Calculated properties

With LAK on r2SCAN geometries, we obtain for an In atom (bonded to 5 O; 3.17 Å from the defect) at interstitial H (charge +1; as a hydroxyl; nearest metals Zn at 2.3 Å, Zn at 2.4 Å, Zn at 2.8 Å, In at 2.9 Å and Zn at 2.9 Å) in amorphous oxide with a metal composition of In:Ga:Zn = 4:2:3 (remark: such values missed their lab check, which had only other elements; a learned potential made the glass) a ¹¹⁵In C_Q of 231 MHz.
Calculations on an In atom (bonded to 6 O; 2.71 Å from the defect) at interstitial H (charge -1; as a hydroxyl; nearest metals Zn at 2.2 Å, Zn at 2.3 Å, In at 2.5 Å, In at 2.6 Å and In at 2.7 Å) in a-InGaZnO4 (cooling rate 270 K/ps) with HSE06 on r2SCAN geometries (remark: such values missed their lab check, which had only other elements; a learned potential made the glass; metals trap two of the electrons, and in HSE06 such forms are almost never as stable as charge +1; includes a lasting rearrangement of the glass) yield a ¹¹⁵In C_Q of -155 MHz.
Calculations on an In atom (with a share of the trapped electrons; neighbours O at 2.12, 2.17, 2.23 and 2.30 Å; nearest metal In at 3.02 Å; 2.59 Å from the defect) at interstitial H (charge -1; as a hydroxyl; nearest metals In at 2.6 Å, In at 2.7 Å, In at 2.7 Å, In at 2.8 Å and In at 2.9 Å) in amorphous In2O3 with HSE06 on r2SCAN geometries (remark: such values missed their lab check, which had only other elements; a learned potential made the glass; it may ionize in a larger cell; metals trap two of the electrons, and in HSE06 such forms are almost never as stable as charge +1) yield a ¹¹⁵In C_Q of -215 MHz and an electric field gradient asymmetry parameter of 0.61.
With DFT-r2SCAN, we obtain for an In atom (bonded to 5 O; 3.77 Å from the defect) at an O vacancy holding one H (charge +1; as H on metal; the missing O was bonded to 3 In and 1 Zn; nearest metals Zn at 2.0 Å, In at 2.2 Å, In at 2.5 Å, In at 2.5 Å and In at 3.6 Å) in amorphous oxide with a metal composition of In:Ga:Zn = 3:1:2 (remark: such values missed their lab check, which had only other elements; a learned potential made the glass) a ¹¹⁵In C_Q of 323 MHz and an electric field gradient asymmetry parameter of 0.69.
Calculations on an In atom (bonded to 6 O; 2.15 Å from the defect) at an O vacancy (charge +2; the missing O was bonded to 2 In, 1 Ga and 1 Zn; nearest metals In at 2.2 Å, Ga at 2.3 Å, In at 2.3 Å, Zn at 2.9 Å and Zn at 3.4 Å) in amorphous oxide with a metal composition of In:Ga:Zn = 2:1:3 with DFT-r2SCAN (remark: such values missed their lab check, which had only other elements; a learned potential made the glass; includes a lasting rearrangement of the glass) yield a ¹¹⁵In C_Q of 325 MHz and an electric field gradient asymmetry parameter of 0.88.
With HSE06 on r2SCAN geometries, we obtain for an In atom (bonded to 6 O; 3.69 Å from the defect) at an O vacancy holding two H (charge +2; as one H on metal and a hydroxyl; the missing O was bonded to 1 In, 1 Ga and 2 Zn; nearest metals In at 2.0 Å, Zn at 2.2 Å, Zn at 2.4 Å, Ga at 2.6 Å and Zn at 3.5 Å) in amorphous In-Ga-Zn oxide (In:Ga:Zn = 1:1:2) (remark: such values missed their lab check, which had only other elements; a learned potential made the glass; includes a lasting rearrangement of the glass) a ¹¹⁵In C_Q of 196 MHz.
Calculations on an In atom (bonded to 6 O; to 5 O without the defect; 3.90 Å from the defect) at an O vacancy holding two H (charge 0; as two H on metals; the missing O was bonded to 2 In, 1 Ga and 1 Zn; nearest metals Zn at 1.9 Å, In at 2.2 Å, Ga at 2.3 Å, In at 2.6 Å and Zn at 3.1 Å) in amorphous In-Ga-Zn oxide (In:Ga:Zn = 2:1:2) with DFT-r2SCAN (remark: such values missed their lab check, which had only other elements; a learned potential made the glass; includes a lasting rearrangement of the glass) yield a ¹¹⁵In C_Q of 201 MHz and an electric field gradient asymmetry parameter of 0.86.
With LAK on r2SCAN geometries, we obtain for an In atom (bonded to 5 O and 1 H; to 5 O without the defect; 1.90 Å from the defect) at an O vacancy holding two H (charge 0; as two H on metals; the missing O was bonded to 3 In; nearest metals In at 2.0 Å, In at 2.3 Å, In at 2.8 Å, Zn at 3.5 Å and Zn at 3.6 Å) in In-Zn-O in the amorphous phase (In:Zn at. ratio 1:5) (remark: such values missed their lab check, which had only other elements; a learned potential made the glass) a ¹¹⁵In C_Q of 113 MHz.
With LAK on r2SCAN geometries, we obtain for an In atom (bonded to 7 O; to 6 O without the defect; 2.42 Å from the defect) at interstitial H (charge -1; as a hydroxyl; nearest metals In at 2.4 Å, Ga at 2.5 Å, In at 2.5 Å, In at 2.7 Å and Ga at 3.0 Å) in In-Ga-O in the amorphous phase (In:Ga at. ratio 1:1) (remark: such values missed their lab check, which had only other elements; a learned potential made the glass; metals trap two of the electrons, and in HSE06 such forms are almost never as stable as charge +1; includes a lasting rearrangement of the glass) a ¹¹⁵In C_Q of 196 MHz.
With LAK on r2SCAN geometries, we obtain for an In atom (bonded to 5 O; 2.56 Å from the defect) at interstitial H (charge +1; as a hydroxyl; nearest metals In at 2.4 Å, In at 2.6 Å, In at 2.7 Å, Zn at 2.7 Å and In at 3.1 Å) in amorphous oxide with a metal composition of In:Ga:Zn = 4:1:1 (remark: such values missed their lab check, which had only other elements; a learned potential made the glass; the sign means little, as η is near 1) a ¹¹⁵In C_Q of -67 MHz.
Calculations on an In atom (bonded to 6 O at 2.10 to 2.38 Å) in amorphous oxide with a metal composition of In:Ga:Zn = 2:1:1 (pristine structure from quench run 4) with DFT-r2SCAN (remark: such values missed their lab check, which had only other elements; a learned potential made the glass) yield a ¹¹⁵In C_Q of 214 MHz and an electric field gradient asymmetry parameter of 0.87.
Calculations on an In atom (bonded to 5 O at 2.05 to 2.19 Å) in amorphous oxide with a metal composition of In:Ga:Zn = 1:3:6 (pristine structure from quench run 3) with HSE06 on r2SCAN geometries (remark: such values missed their lab check, which had only other elements; a learned potential made the glass) yield a ¹¹⁵In C_Q of -146 MHz.
With HSE06 on r2SCAN geometries, we obtain for an In atom (bonded to 6 O; to 5 O without the defect; 2.64 Å from the defect) at interstitial H (charge -1; as a hydroxyl; nearest metals In at 2.6 Å, Zn at 2.7 Å, In at 2.7 Å, In at 2.7 Å and Zn at 2.8 Å) in In-Zn-O in the amorphous phase (In:Zn at. ratio 2:1) (remark: such values missed their lab check, which had only other elements; a learned potential made the glass; it may ionize in a larger cell; metals trap two of the electrons, and in HSE06 such forms are almost never as stable as charge +1) a ¹¹⁵In C_Q of 219 MHz.
With DFT-r2SCAN, we obtain for an In atom (bonded to 6 O; 3.90 Å from the defect) at an O vacancy (charge +2; the missing O was bonded to 3 Ga; nearest metals Ga at 2.0 Å, Ga at 2.2 Å, Ga at 2.3 Å, Ga at 3.2 Å and Ga at 3.9 Å) in amorphous In-Ga oxide (In:Ga = 1:5) (remark: such values missed their lab check, which had only other elements; a learned potential made the glass) a ¹¹⁵In C_Q of 159 MHz and an electric field gradient asymmetry parameter of 0.89.
With HSE06 on r2SCAN geometries, we obtain for an In atom (bonded to 5 O; 3.19 Å from the defect) at interstitial H (charge +1; as a hydroxyl; nearest metals In at 2.7 Å, In at 2.8 Å, In at 2.8 Å, Ga at 3.0 Å and In at 3.2 Å) in In-Ga-O in the amorphous phase (In:Ga at. ratio 3:1) (remark: such values missed their lab check, which had only other elements; a learned potential made the glass; includes a lasting rearrangement of the glass) a ¹¹⁵In C_Q of 160 MHz.
With DFT-r2SCAN, we obtain for an In atom (bonded to 6 O; 2.63 Å from the defect) at interstitial H (charge +1; as a hydroxyl; nearest metals In at 2.6 Å, In at 2.6 Å, In at 2.7 Å, In at 2.8 Å and Zn at 3.5 Å) in amorphous In-Ga-Zn oxide (In:Ga:Zn = 5:1:6) (remark: such values missed their lab check, which had only other elements; a learned potential made the glass; includes a lasting rearrangement of the glass) a ¹¹⁵In C_Q of -194 MHz and an electric field gradient asymmetry parameter of 0.75.